## zinc-blende GaAs (space group F-43m), vacancy of As, charge 0, spin 1/2, about Cs symmetry, nucleus: As with 4 Ga at 2.45 to 2.46 Å, 6.28 Å from the atom with the most spin, mean of 2 alike
hybrid DFT (HSE06) results
remark: this charge is never the stable one; the isotropic part lacks core polarization; in a test radical the isotropic part was over 25% off the all-electron value
arsenic-75 hyperfine tensor eigenvalue with the smallest absolute value: 51.8 MHz
⁷⁵As principal hyperfine coupling constant of intermediate magnitude: 53.0 MHz
principal HFCC A(⁷⁵As), greatest in magnitude: 67.2 MHz